Relaxed structures from a DFT study of a regular Si-O bond near the interface of SiO2 on Si0.75Ge0.25(001) strained to Si

They can include metastable forms and reference structures, such as a clean host or a free molecule. Learned potentials proposed many of the starting structures, and made any amorphous part.

A reaction's end (Ge20H9NO69Si113), relaxed in r2SCAN:
212
Lattice="10.8886 0 0 0 10.8886 0 0.5327 0.1803 30.2467" pbc="T T T"
O 2.816 8.203 0.141
O 8.32 2.715 0.244
Si 4.399 4.105 0.621
Si 1.662 7.105 0.588
Si 3.938 9.323 0.617
Si 1.269 1.281 0.685
Si 9.139 9.092 0.74
Si 7.249 1.562 0.753
Si 9.427 3.785 0.845
Si 7.445 7.378 0.755
Si 2.817 5.418 1.831
Si 2.82 0.047 1.947
Si 5.577 8.21 1.934
Si 5.671 2.759 2.038
Si 8.306 5.528 1.967
Si 0.093 8.2 1.956
Si 8.294 10.849 2.08
Si 0.05 2.616 2.163
Si 4.2 6.782 3.246
Si 4.204 1.404 3.312
Si 1.5 4.081 3.303
Si 1.464 9.561 3.324
Si 6.982 4.151 3.383
Si 9.694 6.809 3.367
Si 6.85 9.56 3.395
Si 9.614 1.282 3.501
Si 2.865 8.181 4.634
Si 2.871 2.769 4.694
Ge 0.137 5.418 4.747
Ge 5.526 5.453 4.73
Si 8.293 8.197 4.696
Ge 5.503 0.03 4.774
Si 8.306 2.762 4.758
Ge 0.121 10.828 4.824
Ge 1.513 1.406 6.132
Si 4.183 4.089 6.142
Ge 1.53 6.847 6.113
Ge 6.938 6.85 6.126
Si 4.147 9.509 6.121
Ge 6.925 1.421 6.158
Si 9.654 4.068 6.159
Si 9.605 9.489 6.174
Si 11.008 2.737 7.537
Si 5.544 2.771 7.532
Si 8.297 5.442 7.5
Si 2.863 5.46 7.523
Si 5.536 8.205 7.506
Si 10.999 8.168 7.514
Si 2.838 10.885 7.51
Si 8.287 10.899 7.528
Si 4.178 1.393 8.848
Si 9.631 1.386 8.899
Si 1.505 4.084 8.872
Si 6.942 4.103 8.882
Si 4.198 6.846 8.892
Si 9.644 6.805 8.858
Si 1.47 9.532 8.87
Si 6.907 9.548 8.871
Si 2.876 2.755 10.245
Ge 10.995 5.42 10.247
Si 8.286 8.177 10.194
Ge 5.517 10.924 10.246
Si 8.294 2.767 10.271
Ge 5.567 5.46 10.276
Si 2.843 8.218 10.255
Ge 10.99 10.88 10.28
Ge 1.502 6.811 11.648
Si 9.581 9.491 11.618
Ge 1.528 1.396 11.663
Ge 6.879 1.438 11.672
Si 4.207 4.086 11.67
Si 9.65 4.086 11.685
Ge 6.973 6.854 11.683
Si 4.158 9.585 11.663
Si 11.037 2.749 13.032
Si 2.896 5.45 13.042
Si 10.919 8.12 12.977
Si 5.551 8.261 12.982
Si 8.211 10.848 12.953
Si 5.529 2.803 13.134
Si 8.332 5.452 13.083
Si 2.855 10.928 13.114
Si 9.595 1.314 14.212
Si 4.264 6.891 14.338
Si 1.401 9.452 14.274
Si 1.544 4.092 14.405
Si 6.871 9.569 14.408
Si 4.178 1.451 14.54
Si 6.968 4.149 14.479
Si 9.639 6.83 14.488
Si 10.888 10.785 15.543
Si 2.789 8.17 15.639
Si 8.376 2.67 15.676
Ge 11.078 5.445 15.827
Ge 5.767 5.754 15.812
Si 8.25 8.251 15.776
Si 3.024 3.005 15.931
Ge 5.58 10.966 15.895
O 1.057 0.93 16.254
Si 10.057 3.644 16.981
Si 3.912 9.649 17.012
Si 4.222 4.618 17.078
Si 1.833 6.607 17.106
Si 9.417 9.789 17.05
Si 7.309 1.21 17.161
Si 0.801 2.032 17.415
O 2.31 2.645 17.426
Ge 6.948 7.162 17.461
O 3.042 5.635 17.631
H 2.978 10.554 17.738
O 8.365 10.923 17.658
H 9.593 3.992 18.337
O 5.007 3.991 18.36
O 1.18 7.289 18.44
O 10.027 9.001 18.367
O 6.868 2.105 18.456
Si 5.296 8.586 18.49
O 0.332 1.208 18.734
Si 6.365 3.516 19.106
O 7.516 4.648 19.086
Si 10.687 7.722 19.139
O 9.674 6.451 19.185
O 5.86 9.921 19.328
Si 8.064 6.198 19.509
H 7.956 8.931 19.559
O 4.742 7.58 19.684
N 7.912 8.151 20.21
Si 10.987 1.31 20.323
O 5.915 3.183 20.624
O 11.033 8.254 20.642
O 9.405 1.273 20.726
H 7.054 8.257 20.737
O 0.755 2.694 20.792
Si 5.665 10.464 20.846
H 8.643 8.296 20.904
O 4.686 0.842 20.963
O 0.781 10.875 20.991
O 3.325 3.041 21.228
O 8.002 5.904 21.163
Si 4.636 7.684 21.299
Si 4.773 2.392 21.445
O 7.119 10.901 21.39
O 1.665 5.041 21.596
Si 11.014 9.54 21.629
Si 1.837 3.419 21.739
O 3.127 7.327 21.738
O 5.066 9.208 21.702
Si 8.62 0.366 21.82
O 9.443 9.854 21.942
O 5.664 6.662 22.009
Si 7.074 5.988 22.467
Si 2.397 6.127 22.541
O 5.225 2.457 23.001
O 0.853 9.199 23.019
O 6.908 4.511 23.092
O 8.609 1.101 23.244
O 1.518 2.874 23.224
O 3.539 5.302 23.342
O 1.389 6.729 23.642
O 7.672 6.956 23.635
H 1.878 3.31 24.005
Si 6.112 3.413 23.96
Si 0.678 8.078 24.173
O 10.018 7.748 24.411
Si 8.053 1.195 24.754
O 7.093 2.49 24.848
Si 3.853 5.113 24.907
Si 8.605 7.203 24.934
O 5.168 4.201 25.004
O 7.235 10.722 25.115
O 2.582 4.293 25.499
O 1.327 8.602 25.538
O 4.056 6.552 25.594
O 9.324 1.424 25.728
O 8.779 5.792 25.725
O 7.998 8.328 25.942
O 5.467 8.795 25.954
H 2.81 10.589 26.056
Si 6.913 9.517 26.159
O 0.743 2.668 26.407
Si 4.551 7.655 26.674
Si 2.137 9.437 26.664
Si 2.007 3.576 26.833
Si 10.136 2.219 26.875
O 9.34 3.597 27.219
Si 8.991 5.186 27.213
O 3.254 8.413 27.282
O 3.166 2.654 27.47
O 6.938 10.192 27.638
O 5.347 4.163 27.664
O 5.4 6.845 27.8
O 1.1 9.973 27.787
O 1.643 4.75 27.868
O 10.213 6.025 27.896
O 5.373 1.454 27.964
O 7.63 5.407 28.047
O 10.313 1.17 28.101
Si 4.584 2.841 28.221
Si 6.051 5.461 28.348
Si 6.159 0.24 28.708
Si 0.587 5.54 28.795
Si 11.004 10.76 28.802
O 9.904 9.724 29.398
O 1.386 6.756 29.495
O 5.109 10.198 29.518
H 7.699 7.335 29.564
O 7.228 0.943 29.687
O 4.382 3.145 29.804
H 2.313 2.381 29.91
O 10.894 4.491 29.864
O 5.799 5.358 29.952
O 0.92 0.341 30.117

A reaction's end (Ge20H9NO69Si113), relaxed in r2SCAN:
212
Lattice="10.8886 0 0 0 10.8886 0 0.5327 0.1803 30.2467" pbc="T T T"
O 2.818 8.206 0.143
O 8.329 2.719 0.239
Si 4.419 4.121 0.635
Si 1.662 7.11 0.591
Si 3.938 9.328 0.623
Si 1.291 1.291 0.706
Si 7.458 7.391 0.746
Si 9.151 9.115 0.738
Si 7.254 1.575 0.76
Si 9.446 3.786 0.827
Si 2.819 5.422 1.835
Si 5.585 8.213 1.931
Si 2.831 0.05 1.965
Si 8.326 5.536 1.952
Si 0.101 8.213 1.959
Si 5.69 2.778 2.054
Si 8.296 10.858 2.088
Si 0.046 2.612 2.171
Si 4.206 6.785 3.25
Si 4.217 1.413 3.319
Si 1.503 4.079 3.306
Si 1.471 9.565 3.336
Si 7.006 4.166 3.387
Si 9.702 6.816 3.365
Si 6.853 9.561 3.398
Si 9.612 1.287 3.516
Si 2.87 8.182 4.644
Si 2.876 2.769 4.701
Ge 0.14 5.42 4.747
Ge 5.536 5.457 4.733
Si 8.297 8.196 4.699
Ge 5.508 0.031 4.78
Si 8.31 2.77 4.77
Ge 0.124 10.829 4.835
Ge 1.518 1.406 6.142
Si 4.191 4.087 6.144
Ge 1.532 6.844 6.118
Ge 6.943 6.851 6.136
Si 4.151 9.511 6.13
Ge 6.924 1.427 6.163
Si 9.66 4.072 6.168
Si 9.606 9.485 6.183
Si 11.009 2.736 7.544
Si 5.541 2.766 7.545
Si 8.3 5.441 7.512
Si 2.868 5.455 7.523
Si 5.539 8.205 7.515
Si 10.999 8.16 7.525
Si 2.839 10.883 7.524
Si 8.285 10.903 7.526
Si 4.174 1.39 8.87
Si 9.631 1.378 8.9
Si 1.511 4.08 8.874
Si 6.945 4.096 8.891
Si 4.197 6.84 8.894
Si 9.645 6.798 8.879
Si 1.472 9.523 8.88
Si 6.905 9.559 8.872
Si 8.286 8.196 10.193
Si 2.859 2.747 10.263
Si 8.294 2.752 10.278
Ge 11.01 5.407 10.261
Ge 5.564 5.453 10.277
Si 2.843 8.203 10.266
Ge 5.508 10.912 10.267
Ge 10.983 10.869 10.283
Si 9.589 9.484 11.639
Ge 1.51 1.375 11.68
Ge 6.881 1.422 11.686
Si 4.194 4.087 11.672
Si 9.668 4.055 11.685
Ge 1.503 6.807 11.674
Ge 6.955 6.883 11.659
Si 4.147 9.565 11.686
Si 8.362 5.497 12.993
Si 10.929 8.121 13.011
Si 5.532 8.243 13.021
Si 8.215 10.834 12.978
Si 11.016 2.698 13.077
Si 5.506 2.79 13.12
Si 2.902 5.449 13.07
Si 2.81 10.881 13.129
Si 9.572 1.261 14.3
Si 6.968 4.232 14.327
Si 1.551 4.063 14.403
Si 4.228 6.908 14.415
Si 1.364 9.443 14.374
Si 6.891 9.533 14.432
Si 4.147 1.397 14.511
Si 9.632 6.813 14.484
Si 8.322 2.809 15.543
Si 10.81 10.705 15.712
Ge 11.095 5.442 15.807
Ge 5.825 5.74 15.772
Si 2.746 8.167 15.778
Si 8.275 8.229 15.819
Si 3.017 2.934 15.918
Ge 5.55 10.921 15.861
O 1.018 0.871 16.34
Si 10.027 3.649 16.909
Si 7.139 1.44 16.965
Si 4.32 4.52 16.977
Si 3.961 9.626 17.111
Si 1.865 6.474 17.19
Si 9.611 9.414 17.313
O 8.451 0.528 17.428
Si 0.76 2.044 17.422
O 2.272 2.653 17.415
O 3.169 5.559 17.437
Ge 6.957 7.146 17.501
O 10.734 8.291 17.826
H 3.075 10.563 17.857
H 8.745 0.719 18.332
H 9.544 3.982 18.259
O 6.697 2.092 18.395
O 5.015 4.072 18.378
Si 5.334 8.531 18.607
O 11.136 1.304 18.775
O 1.375 6.589 18.759
N 8.856 9.565 18.883
H 7.912 9.908 18.979
Si 6.282 3.462 19.14
Si 10.89 7.336 19.129
O 7.548 4.471 19.233
O 9.65 6.287 19.259
Si 8.047 6.015 19.405
O 5.926 9.835 19.467
H 9.019 8.871 19.594
O 4.732 7.522 19.763
Si 10.912 1.251 20.367
O 11.055 8.156 20.516
O 5.815 3.115 20.628
O 9.318 1.171 20.734
O 0.71 10.773 20.919
O 0.65 2.596 20.962
O 7.762 6.392 20.978
Si 5.635 10.385 20.976
O 4.668 0.78 21.054
O 3.241 2.941 21.283
Si 4.548 7.649 21.371
Si 4.708 2.338 21.5
Si 10.967 9.41 21.533
O 7.061 10.829 21.573
O 1.576 4.949 21.684
O 3.029 7.245 21.738
Si 1.773 3.332 21.848
O 4.915 9.179 21.788
Si 8.613 0.211 21.854
O 9.397 9.682 21.863
O 5.518 6.66 22.192
Si 7.027 6.133 22.407
Si 2.338 6.053 22.586
O 7.016 4.567 22.852
O 0.839 9.094 22.912
O 5.227 2.537 23.022
O 8.756 0.923 23.286
O 1.526 2.808 23.353
O 3.497 5.228 23.357
O 7.699 6.993 23.605
O 1.362 6.672 23.709
Si 6.239 3.519 23.829
H 1.99 3.217 24.09
Si 0.682 8.07 24.152
O 10.027 7.783 24.451
Si 8.11 1.208 24.732
O 7.254 2.58 24.66
O 5.387 4.386 24.9
Si 3.953 5.119 24.894
Si 8.598 7.247 24.927
O 7.184 10.821 25.157
O 1.368 8.688 25.458
O 2.79 4.198 25.56
O 4.059 6.583 25.553
O 8.754 5.841 25.732
O 9.342 1.438 25.752
O 7.975 8.39 25.902
O 5.448 8.839 25.952
H 2.847 10.638 26.091
Si 6.891 9.57 26.157
O 0.768 2.711 26.387
Si 4.541 7.677 26.648
Si 2.146 9.473 26.64
Si 10.165 2.255 26.87
Si 2.046 3.581 26.856
O 9.358 3.629 27.199
Si 8.974 5.21 27.209
O 3.235 8.418 27.259
O 3.111 2.626 27.6
O 5.276 4.174 27.649
O 1.08 9.981 27.75
O 6.934 10.194 27.657
O 1.634 4.812 27.807
O 5.387 6.854 27.77
O 10.181 6.048 27.923
O 5.381 1.465 27.958
O 7.596 5.383 28.027
O 10.356 1.221 28.11
Si 4.572 2.833 28.254
Si 6.017 5.464 28.324
Si 6.156 0.252 28.717
Si 0.581 5.553 28.782
Si 11.03 10.791 28.79
O 9.923 9.774 29.407
O 1.378 6.759 29.504
O 5.097 10.218 29.527
H 7.707 7.341 29.556
O 7.221 0.955 29.7
O 4.439 3.123 29.843
O 10.922 4.469 29.84
O 5.779 5.375 29.932
H 2.35 2.437 29.985
O 0.991 0.356 30.083

A reaction's end (Ge20H9NO69Si113), relaxed in r2SCAN:
212
Lattice="10.8886 0 0 0 10.8886 0 0.5327 0.1803 30.2467" pbc="T T T"
O 2.815 8.201 0.138
O 8.32 2.713 0.239
Si 4.399 4.104 0.617
Si 1.662 7.104 0.585
Si 3.938 9.321 0.615
Si 1.269 1.28 0.683
Si 7.249 1.561 0.749
Si 9.138 9.09 0.735
Si 9.428 3.783 0.84
Si 7.444 7.376 0.75
Si 2.817 5.417 1.828
Si 2.82 0.045 1.944
Si 5.578 8.208 1.931
Si 5.671 2.757 2.034
Si 8.307 5.526 1.963
Si 0.093 8.198 1.952
Si 8.294 10.848 2.076
Si 0.049 2.614 2.16
Si 4.2 6.78 3.243
Si 4.205 1.403 3.309
Si 1.5 4.079 3.3
Si 1.464 9.559 3.32
Si 6.982 4.149 3.379
Si 9.694 6.808 3.363
Si 6.85 9.558 3.392
Si 9.613 1.281 3.498
Si 2.865 8.179 4.631
Si 2.871 2.767 4.691
Ge 0.137 5.417 4.743
Ge 5.526 5.452 4.726
Si 8.293 8.195 4.693
Ge 5.503 0.028 4.771
Si 8.306 2.76 4.755
Ge 0.121 10.826 4.821
Ge 1.513 1.405 6.129
Si 4.183 4.087 6.138
Ge 1.53 6.846 6.109
Ge 6.938 6.848 6.123
Si 4.147 9.507 6.118
Ge 6.925 1.42 6.155
Si 9.654 4.066 6.156
Si 9.604 9.487 6.171
Si 11.008 2.735 7.534
Si 5.544 2.77 7.529
Si 8.297 5.44 7.496
Si 2.863 5.459 7.52
Si 5.536 8.203 7.503
Si 10.999 8.166 7.511
Si 2.838 10.884 7.507
Si 8.287 10.898 7.525
Si 4.178 1.392 8.845
Si 9.631 1.384 8.896
Si 1.505 4.082 8.869
Si 6.942 4.101 8.879
Si 4.198 6.844 8.889
Si 9.643 6.803 8.855
Si 1.47 9.53 8.867
Si 6.906 9.546 8.867
Si 2.876 2.753 10.242
Ge 10.995 5.418 10.244
Si 8.285 8.175 10.191
Ge 5.516 10.922 10.242
Si 8.294 2.765 10.269
Ge 5.567 5.458 10.273
Si 2.843 8.216 10.252
Ge 10.989 10.878 10.277
Ge 1.501 6.81 11.645
Si 9.58 9.49 11.615
Ge 1.528 1.395 11.66
Ge 6.878 1.437 11.669
Si 4.206 4.084 11.667
Si 9.649 4.085 11.682
Ge 6.973 6.852 11.68
Si 4.158 9.584 11.66
Si 8.209 10.847 12.95
Si 11.037 2.748 13.028
Si 2.895 5.449 13.039
Si 10.918 8.119 12.974
Si 5.551 8.259 12.979
Si 5.528 2.802 13.131
Si 8.331 5.451 13.08
Si 2.855 10.927 13.111
Si 9.594 1.313 14.208
Si 4.264 6.889 14.335
Si 1.401 9.45 14.271
Si 1.543 4.091 14.402
Si 6.87 9.568 14.405
Si 4.177 1.45 14.538
Si 6.967 4.148 14.476
Si 9.638 6.829 14.484
Si 10.887 10.784 15.539
Si 2.788 8.169 15.636
Si 8.375 2.669 15.672
Ge 11.077 5.444 15.824
Ge 5.767 5.753 15.81
Si 8.249 8.251 15.773
Si 3.023 3.004 15.929
Ge 5.578 10.965 15.893
O 1.055 0.931 16.249
Si 10.055 3.643 16.978
Si 3.911 9.648 17.01
Si 9.416 9.789 17.047
Si 4.22 4.617 17.076
Si 1.832 6.607 17.102
Si 7.308 1.209 17.158
Si 0.8 2.032 17.411
O 2.308 2.645 17.423
Ge 6.949 7.161 17.458
O 3.041 5.635 17.628
H 2.976 10.552 17.736
O 8.364 10.923 17.654
H 9.59 3.992 18.333
O 5.005 3.989 18.358
O 1.18 7.29 18.436
O 10.026 9.001 18.364
O 6.867 2.105 18.453
Si 5.296 8.585 18.487
O 0.33 1.205 18.729
Si 6.363 3.515 19.104
O 7.513 4.648 19.085
Si 10.687 7.723 19.135
O 9.673 6.452 19.182
O 5.859 9.921 19.326
Si 8.064 6.198 19.506
H 7.953 8.929 19.558
O 4.743 7.579 19.681
N 7.911 8.149 20.209
Si 10.987 1.309 20.319
O 5.912 3.181 20.622
O 11.033 8.254 20.639
O 9.406 1.274 20.724
H 7.059 8.259 20.744
O 0.756 2.694 20.784
Si 5.667 10.463 20.844
H 8.649 8.29 20.897
O 4.687 0.839 20.963
O 0.782 10.875 20.988
O 3.324 3.038 21.228
O 8.005 5.904 21.16
Si 4.638 7.681 21.296
Si 4.773 2.39 21.444
O 7.121 10.901 21.385
O 1.666 5.041 21.589
Si 11.015 9.54 21.626
Si 1.835 3.419 21.734
O 3.128 7.326 21.736
O 5.072 9.204 21.7
Si 8.621 0.366 21.817
O 9.444 9.855 21.941
O 5.665 6.656 22.005
Si 7.076 5.984 22.464
Si 2.397 6.127 22.536
O 5.225 2.456 23
O 0.856 9.199 23.016
O 6.913 4.507 23.086
O 8.607 1.102 23.242
O 1.51 2.877 23.219
O 3.538 5.3 23.337
O 1.388 6.728 23.638
O 7.67 6.952 23.634
H 1.874 3.308 24
Si 6.114 3.412 23.958
Si 0.678 8.076 24.168
O 10.017 7.749 24.403
Si 8.053 1.194 24.752
O 7.092 2.489 24.848
Si 3.853 5.112 24.902
Si 8.606 7.202 24.931
O 5.173 4.207 24.999
O 7.235 10.72 25.112
O 2.585 4.287 25.495
O 1.325 8.599 25.535
O 4.051 6.552 25.591
O 9.323 1.422 25.726
O 8.784 5.791 25.721
O 8 8.327 25.939
O 5.469 8.79 25.948
H 2.807 10.588 26.048
Si 6.914 9.514 26.156
O 0.743 2.667 26.402
Si 4.55 7.653 26.669
Si 2.136 9.436 26.659
Si 2.007 3.574 26.829
Si 10.136 2.218 26.871
O 9.341 3.596 27.216
Si 8.991 5.185 27.21
O 3.255 8.414 27.278
O 3.163 2.652 27.47
O 6.936 10.189 27.634
O 5.345 4.16 27.66
O 5.398 6.842 27.795
O 1.1 9.973 27.783
O 1.641 4.75 27.86
O 10.211 6.025 27.896
O 5.372 1.451 27.96
O 7.628 5.406 28.04
O 10.314 1.17 28.099
Si 4.583 2.838 28.218
Si 6.049 5.459 28.343
Si 6.159 0.238 28.705
Si 0.587 5.538 28.792
Si 11.004 10.759 28.798
O 9.905 9.723 29.395
O 1.387 6.753 29.492
O 5.109 10.196 29.516
H 7.698 7.333 29.56
O 7.228 0.941 29.682
O 4.382 3.143 29.801
H 2.314 2.38 29.909
O 10.897 4.487 29.86
O 5.799 5.356 29.947
O 0.921 0.34 30.114

A reaction's end (Ge20H9NO69Si113), relaxed in r2SCAN:
212
Lattice="10.8886 0 0 0 10.8886 0 0.5327 0.1803 30.2467" pbc="T T T"
O 2.802 8.212 0.133
O 8.311 2.722 0.238
Si 4.411 4.116 0.647
Si 1.647 7.118 0.587
Si 3.925 9.334 0.607
Si 1.278 1.298 0.701
Si 7.446 7.393 0.74
Si 9.139 9.116 0.734
Si 7.243 1.577 0.766
Si 9.428 3.79 0.825
Si 2.803 5.423 1.827
Si 8.309 5.537 1.948
Si 5.57 8.216 1.917
Si 2.82 0.053 1.953
Si 0.088 8.216 1.957
Si 5.679 2.775 2.062
Si 8.286 10.858 2.086
Si 10.92 2.616 2.164
Si 4.192 6.788 3.237
Si 4.201 1.41 3.313
Si 1.487 4.081 3.297
Si 1.461 9.569 3.326
Si 6.994 4.168 3.386
Si 9.686 6.816 3.357
Si 6.837 9.56 3.388
Si 9.602 1.288 3.509
Si 2.855 8.181 4.631
Si 2.858 2.768 4.688
Ge 0.122 5.417 4.737
Ge 5.519 5.459 4.722
Si 8.279 8.194 4.687
Si 8.296 2.766 4.764
Ge 0.114 10.829 4.824
Ge 5.488 10.915 4.769
Ge 1.503 1.407 6.131
Ge 6.904 1.421 6.147
Si 4.174 4.086 6.126
Ge 1.514 6.843 6.102
Ge 6.926 6.85 6.125
Si 4.134 9.508 6.12
Si 9.645 4.069 6.16
Si 9.592 9.484 6.162
Si 10.992 2.732 7.533
Si 5.522 2.764 7.525
Si 8.282 5.437 7.5
Si 2.848 5.451 7.502
Si 5.521 8.201 7.503
Si 10.979 8.156 7.505
Si 2.822 10.881 7.511
Si 8.264 10.891 7.503
Si 4.164 1.386 8.85
Si 9.596 1.374 8.871
Si 1.496 4.079 8.857
Si 6.921 4.093 8.873
Si 4.174 6.834 8.872
Si 9.628 6.796 8.863
Si 1.447 9.52 8.858
Si 6.899 9.54 8.86
Si 2.846 2.743 10.239
Ge 10.995 5.41 10.24
Si 2.82 8.198 10.238
Si 8.262 8.166 10.198
Ge 5.512 10.909 10.236
Ge 10.93 10.852 10.244
Si 8.271 2.749 10.255
Ge 5.539 5.452 10.257
Ge 1.457 1.367 11.604
Si 9.559 9.468 11.633
Si 4.154 9.551 11.63
Ge 6.873 1.415 11.673
Si 4.179 4.087 11.653
Si 9.64 4.064 11.652
Ge 1.48 6.811 11.657
Ge 6.932 6.845 11.674
Si 10.998 2.712 13.013
Si 8.329 5.445 13.023
Si 2.886 5.456 13.045
Si 10.896 8.105 13.01
Si 5.521 8.244 13.008
Si 8.193 10.822 12.98
Si 2.775 10.867 13.003
Si 5.493 2.784 13.096
Si 9.594 1.268 14.247
Si 1.5 4.083 14.348
Si 1.41 9.432 14.295
Si 4.028 1.414 14.374
Si 6.981 4.134 14.394
Si 4.227 6.897 14.397
Si 6.829 9.562 14.446
Si 9.579 6.805 14.493
Si 8.324 2.652 15.634
Si 10.878 10.721 15.578
Si 2.986 2.96 15.811
Ge 11.038 5.402 15.791
Ge 5.827 5.723 15.759
Si 2.721 8.13 15.759
Si 8.215 8.238 15.839
Ge 5.341 10.961 15.752
O 0.985 0.783 16.473
Si 10.02 3.593 16.936
Si 4.293 4.511 16.925
Si 6.95 1.313 16.962
Si 9.751 9.386 17.115
Si 3.901 9.607 17.105
Si 1.814 6.434 17.162
O 2.3 2.657 17.32
O 3.135 5.535 17.396
O 7.742 10.832 17.419
Si 0.799 2.045 17.464
Ge 6.924 7.133 17.508
O 10.704 8.123 17.658
H 2.994 10.495 17.884
H 7.355 10.439 18.221
O 4.976 4.021 18.316
H 9.563 3.962 18.285
O 6.665 2.059 18.39
Si 5.314 8.526 18.593
O 1.336 6.54 18.735
N 9.634 10.063 18.7
H 9.253 10.986 18.797
O 0.455 1.511 18.946
Si 6.249 3.448 19.1
Si 10.847 7.312 19.069
H 10.568 10.057 19.083
O 7.513 4.462 19.169
O 9.615 6.271 19.25
Si 8.016 5.999 19.393
O 5.977 9.818 19.437
O 4.7 7.544 19.764
O 11.082 8.188 20.413
Si 10.956 1.315 20.489
O 5.782 3.16 20.601
O 9.346 1.19 20.764
Si 5.66 10.404 20.937
O 4.685 0.797 20.979
O 7.739 6.347 20.967
O 0.708 10.776 20.955
O 0.597 2.607 21.247
O 3.221 2.924 21.292
Si 4.55 7.679 21.377
Si 4.705 2.343 21.473
Si 10.942 9.382 21.496
O 7.065 10.874 21.554
Si 8.625 0.198 21.844
O 1.602 4.955 21.784
O 3.041 7.265 21.779
O 4.925 9.215 21.76
O 9.372 9.652 21.808
Si 1.815 3.345 21.984
O 5.532 6.706 22.201
Si 7.025 6.134 22.407
Si 2.381 6.073 22.65
O 6.991 4.573 22.859
O 0.799 9.025 22.87
O 5.238 2.518 22.995
O 8.793 0.855 23.3
O 3.558 5.246 23.392
O 1.699 2.825 23.501
O 7.732 6.989 23.589
Si 6.243 3.494 23.819
O 1.429 6.687 23.798
H 2.162 3.276 24.215
Si 0.691 8.076 24.168
O 10.051 7.753 24.504
O 7.282 2.556 24.617
Si 8.133 1.186 24.727
O 5.401 4.323 24.929
Si 3.998 5.112 24.932
Si 8.601 7.235 24.933
O 7.192 10.817 25.17
O 1.377 8.789 25.426
O 2.811 4.226 25.603
O 4.13 6.573 25.582
O 9.358 1.437 25.75
O 8.723 5.824 25.734
O 7.968 8.379 25.901
O 5.446 8.857 25.986
Si 6.899 9.57 26.17
H 2.894 10.668 26.16
O 0.768 2.732 26.412
Si 2.157 9.5 26.65
Si 4.551 7.685 26.679
Si 10.165 2.259 26.877
Si 2.049 3.592 26.882
O 9.34 3.622 27.206
Si 8.96 5.202 27.211
O 3.215 8.401 27.252
O 3.113 2.625 27.613
O 5.261 4.196 27.668
O 6.951 10.199 27.668
O 1.644 4.82 27.837
O 5.39 6.879 27.819
O 1.081 9.985 27.76
O 10.177 6.044 27.906
O 5.393 1.479 27.953
O 7.591 5.383 28.045
O 10.352 1.223 28.114
Si 4.576 2.839 28.261
Si 6.015 5.476 28.35
Si 6.154 0.256 28.715
Si 0.567 5.561 28.785
Si 11.023 10.791 28.793
O 9.913 9.772 29.403
O 1.348 6.776 29.507
H 7.703 7.344 29.55
O 5.079 10.223 29.507
O 7.206 0.951 29.714
O 10.899 4.479 29.838
O 4.442 3.116 29.852
H 2.333 2.44 29.975
O 5.783 5.372 29.957
O 0.975 0.355 30.092
